When palladium monosilicide (PdSi) [Pnma] (MnP prototype, b < a < c setting, [010] tensile loading, other stresses relaxed to zero) is calculated with r2SCAN (remark: past the first instability in r2SCAN), the frequency of the softest non-translational phonon mode in a small supercell under 15% tensile strain (negative values denote imaginary modes) is 0.57 THz and the frequency of the softest non-translational phonon mode in a small supercell under 17.5% tensile strain (negative values denote imaginary modes) is -0.99 THz.
When a Ga atom (bonded to 4 O; 3.19 Å from the defect) at interstitial H (charge -1; as H on metal; nearest metals Ga at 1.6 Å, Zn at 2.6 Å, Ga at 2.8 Å, Zn at 2.9 Å and In at 3.0 Å) in amorphous In-Ga-Zn oxide (In:Ga:Zn = 1:2:1) is calculated with r2SCAN (remark: not checked against measurements; a learned potential made the glass; usually not the lowest form at this charge; includes a lasting rearrangement of the glass; without the cell's charged background, about 0.2 eV higher per unit of positive charge; with the core hole its sign may differ), the Ga 1s binding energy shift in the initial-state approximation, relative to the Ga mean in the pristine film is -0.04 eV and the ΔEB(Ga 1s, initial state) with respect to the same site in the defect-free cell is -0.14 eV.
When a Cl atom (bonded to In, and to Ir of the surface; one of 2 alike) of intact adsorbed InCl3 on bare Ir(111) slab (at a coverage of 0.98/nm²) is calculated with r²SCAN ΔSCF on r²SCAN+rVV10 geometries (remark: not checked against measurements; at best metastable, as a reacted form is lower), the ΔBE(Cl 2p3/2) vs. Cl bonded to In in InCl3(g) (adsorbate-free surface work function Φ added) is -2.57 eV, the Cl 2p3/2 BE shift, initial-state part (adsorbate-free surface WF added, reference: Cl bonded to In in gas-phase InCl3) is 0.29 eV and the electronic relaxation part of the work-function-corrected chlorine 2p3/2 XPS shift vs. Cl attached to In in InCl3 vapour (Φ of the adsorbate-free surface added) is -2.86 eV.
We ran HSE06 ΔSCF on r²SCAN+rVV10 geometries on a surface Hf atom (bonded to 5 O, and to O of the adsorbate; 1.1 Å below the adsorbate-free surface's top heavy atom; one of 2 alike) beside intact adsorbed RuO4 on pristine (001) facet of m-HfO2 (at a coverage of 0.95/nm²) (remark: its lab check passed, but had no case like this; the surface is metastable, as it has a lower form; a bond of the surface opens; less sure for a transition metal in a compound) and found that its Hf 4f7/2 core-level shift with respect to the substrate line is 0.00 eV.
When a nearest-neighbor C_O–C_Al pair in corundum (alumina) (lowest-energy configuration for each charge state) is calculated with DD-r²SCAN (remark: not checked against measurements), the lowest principal value of the elastic dipole tensor for q = -1, EF = E_VBM (positive = expansive) is 3.3 eV, the intermediate principal value of the elastic dipole tensor (positive = expansive) for charge state -1, Fermi level at the VBM is 4.8 eV and the maximum eigenvalue of the elastic dipole tensor Pij for q = -1 and EF = E_VBM (positive = expansive) is 8.5 eV.
When polar o-phase HfO2 (Pca2_1) doped with Sr on 3.12% of cation sites, with 1.56% of the O sites vacant for charge compensation and a further 3.12% vacant uncompensated (at zero stress, single quasirandom Hf31SrO61 supercell without domain walls, tensor axes: 1 long axis, 3 along P (P = 0 in fluorite)) is calculated with r2SCAN (remark: not checked against measurements), the piezoelectric coefficient d33 is -2.2 pm/V, the piezoelectric coefficient d31 is -3.0 pm/V, the piezoelectric coefficient d32 is -1.9 pm/V, the piezoelectric coefficient d15 is -3.4 pm/V, the piezoelectric coefficient d24 is 5.8 pm/V and the substrate-clamped piezoelectric response d33,f along c is -3.71 pm/V.
When a nearest-neighbor V_Ga–Zn_Ga pair in wurtzite gallium nitride (total magnetic moment 2 μB for q = -2 and 1 μB for q = -3, metastable configuration at q = -3) is calculated with HISS (remark: the pair isn't bound at some charges; such barriers missed their lab check, and real ones can be far lower), the electron capture barrier Eb (classical, CCD, initial charge state q = -2) is 0.14 eV, the Marcus activation energy for electron capture by the defect in charge state -2 is 0.16 eV and the Marcus hole-capture barrier, q = -3 is 1.32 eV.
When an O atom (bonded to 3 In; 3.85 Å from the defect) at an O vacancy holding one H (charge -1; as H on metal; the missing O was bonded to 3 In; nearest metals In at 1.7 Å, In at 1.9 Å, In at 2.2 Å, In at 3.3 Å and In at 3.7 Å) in a-In2O3 is calculated with r2SCAN (remark: such values missed their lab check; a learned potential made the glass; the structure isn't a minimum in HSE06; it may ionize in a larger cell; metals trap two of the electrons, and in HSE06 such forms are almost never as stable as charge +1), the ¹⁷O quadrupolar coupling constant C_Q is 4.67 MHz and the asymmetry ηQ of the quadrupole coupling tensor is 0.20.
We ran HSE06 on r²SCAN geometries on an O atom (bonded to 1 Ga and 3 Zn at 1.82 to 2.41 Å) in amorphous multicomponent oxide with In, Ga and Zn cations in a mole ratio of 1:3:6 (pristine structure from quench run 8) (remark: such values missed their lab check; a learned potential made the glass) and found that its ¹⁷O quadrupolar coupling constant C_Q is 3.72 MHz.
We ran HSE06 ΔSCF on r²SCAN geometries on a nearest-neighbor Y_Hf–N_O pair in ordered Hf0.5Zr0.5O2 [Pc] (polar orthorhombic phase, Hf and Zr in alternate (001) planes, charge +2, on the O site with 2 Zr at 2.04 to 2.16 Å and 1 Hf at 2.13 Å, atom: N with 2 O at 1.46 to 1.48 Å and 2 Zr at 2.12 to 2.28 Å, part of the defect) (remark: such values missed their lab check) and found that its N 1s binding energy minus that of nitrogen substituting for oxygen in charge state -1 is 6.34 eV.
We ran r²SCAN+rVV10 on the reaction Si-H + HCl → Si-Cl + H2 of one molecule with one Si-H bond in non-crystalline SiCN hydrogenated to 21 at.% H (cell formula Si46N32C26H28) (at one 1.5 Å bond picked as typical, with the attacked Si bonded to H at 1.50, C at 1.78, C at 1.82 and C at 1.97 Å, and the leaving H to 1 Si, in the product) (remark: the glass is a bond-switching model) and found that its Si–Cl_mol distance at the attacked Si is 2.12 Å.
We ran r2SCAN on vacancy-assisted germanium migration in niobium trialuminide (NbAl3) [I4/mmm] (occupying the Al lattice site, associated with a missing Al atom) and found that its Bader charge on Ge in the most stable configuration is -1.36 e, its Ge magnetic moment in the lowest-energy configuration is 0 μ_B, its defect relaxation volume in the ground state is -4.1 Å3, its minimum Ge-Al distance in the ground state is 2.68 Å and its minimum Ge-Nb distance in the ground state is 2.81 Å.
We ran r2SCAN on a nearest-neighbor Se_Si–Pt_Si pair in diamond cubic silicon [Fd-3m] (total spin moment of 1 μB in the +1 charge state and 2 μB in the 0 charge state) (remark: the spin is unsure; this method missed its lab check) and found that its (0/1+) defect level above the top of the valence band is 0.50 eV and its (0/1+) defect level below the bottom of the conduction band is 0.27 eV.
When a Be_Ni center in nickel monosilicide (NiSi) [Pnma] is calculated with optB86b-vdW on r²SCAN geometries (remark: not checked against measurements), the defect formation energy of dissolved Be, chemical potentials fixed by bulk Be and bulk Ni is 1.90 eV.
We ran r²SCAN+rVV10 on the band of the antisymmetric Si-C stretch of CH3 bonded to Si (mixed with the rock of CH3 bonded to Si; skeletal bend at Si bonded to two C and two N; the higher in wavenumber of 2 such; one mode per cell) at the reacting site after the step N-H* + SiMe3(NMe2) → N-SiMe2(NMe2)* + CH4 on β-Si3N4(0001) surface terminated with 6.0 NH2 and 6.0 NH per nm² (supercell cross-section 1.5 nm²) (remark: such values missed their lab check in r2SCAN+rVV10; the product may have lower forms) and found that its harmonic normal-mode frequency is 785 cm⁻¹ and its vibrational wavenumber in the harmonic approximation with hydrogen exchanged for deuterium is 695 cm⁻¹.
We ran HSE06-D3(BJ)//r²SCAN+rVV10 on the reaction Sn* + 4 F* + 2 HBr(g) → Sn vacancy + SnF2Br2(g) + 2 HF(g) at a top Sn atom (originally bonded to 5 O and 1 F) on fluorinated rutile SnO2 (110) facet with 9.3 × 10¹⁴ F atoms/cm² (1.29 nm^2 surface supercell) (remark: r2SCAN+rVV10 missed its lab check on which materials etch; sensitive to the slab's thickness) and found that its energy of the overall reaction per atom removed is 4.37 eV.
We ran r²SCAN ΔSCF on r²SCAN+rVV10 geometries on a surface O atom (bonded to 4 La; 3.1 Å below the adsorbate-free surface's top heavy atom) beside intact adsorbed HCOOH on hydroxylated h-La2O3(0001) with 10.0 OH nm⁻² (at a coverage of 0.83/nm²) (remark: its lab check passed, but had no case like this; one of several forms of this termination; the surface is metastable, as it has a lower form; the substrate's O line converged slowly; at best metastable, as a reacted form is lower; a bond of the surface opens) and found that its initial-state O 1s chemical shift referenced to the substrate signal is -0.14 eV.
We ran optB88-vdW//rev-vdW-DF2 on Si3H8 on the Co/Si-terminated (100) surface of CoSi at an initial PF3 coverage of 4.3 nm⁻² (cell cross-section 1.17 nm^2) (remark: the same calculation in rev-vdW-DF2 missed its lab check on clean surfaces; an adsorbate has partly split; an adsorbed state may be short-lived; it may split as it lands) and found that its E_ads − E_ads(clean surface), positive if weaker is 1.90 eV.
We ran DLPNO-CCSD(T)/CBS//B3LYP-D4 plus ωB97M-V/SMD solvation on the Si–N bond-breaking reaction between NH3 and Si(OH)3-NH2 (silicon nitride in the cluster approximation) under aqueous conditions (1 M etchant, 3 more waters treated explicitly, associative channel) (remark: this method missed its lab check; the change with temperature is unreliable; ωB97M-V's Si-N barriers are far below those from measured etch rates) and found that its log10 of the reaction rate per bond in 1/s from the Eyring equation at 80 °C with 1 M etchant is 3.0.
We ran PBEsol ΔSCF on r²SCAN+rVV10 geometries on a C atom (bonded to 3 H and Al, and to Al of the surface; one of 2 alike) of intact adsorbed AlMe3 on AlN(0001), with three F for every four top Al atoms (coverage 1.00 per nm²) (remark: not checked against measurements; the slab has an unscreened polarization field; a bond of the surface opens) and found that its C 1s core-electron binding energy shift (ΔCEBE) relative to C attached to 3 H and Al in an isolated Al(CH3)3 molecule is 0.61 eV.
We ran B3LYP-D4/C-PCM on the third intermediate in the aqueous cleavage of the Ge-N bond of GeF3-NH2 (a cluster model of the oxidised surface of a nitride of Ge) by acid hydrolysis with H3O⁺ (3 further explicit waters, etchant at 1 mol/L, associative path; at this point: adduct) and found that its internuclear distance of the scissile Ge–N bond to the leaving group is 1.988 Å.
We ran RPBE//rev-vdW-DF2 on the reaction Ru(CH3)Cp(CO)2* → Ru(CH3)(CO)2* + (Cp)* on Ru(0001) precovered with 6.3 CH3 per nm² (cell cross-section 1.59 nm^2) (remark: the layer rearranges into a higher form than its reference, and a lower one may exist; the search may have missed a lower arrangement of the layer; a lower path may have been missed; only an estimate, as no saddle converged) and found that its transition-state energy referenced to the vapour-phase reactant is 3.61 eV.
When the band of the antisymmetric Si-O stretch of O bonded to two Si (one mode per cell) at the reacting site after the step O-H* + SiMe3(NC4H8) → O-SiMe2(NC4H8)* + CH4 on hydroxylated (101) face of α-cristobalite SiO2 with 4.9 OH nm⁻² present as single silanols (supercell cross-section 1.6 nm²) is calculated with rev-vdW-DF2 (remark: not checked against measurements; the product may have lower forms), the integrated IR absorption intensity per cell, polarised along the surface normal is 260 km/mol.
When a Ga atom (bonded to 4 O at 1.83 to 1.87 Å) (the 2nd highest in coupling of 3 such) in Ga-Zn-O in the amorphous phase (Ga:Zn at. ratio 2:1) (pristine structure from quench run 6) is calculated with HSE06 on r²SCAN geometries (remark: such values missed their lab check; a learned potential made the glass), the quadrupole interaction constant C_Q of the ⁷¹Ga nucleus is -11.9 MHz.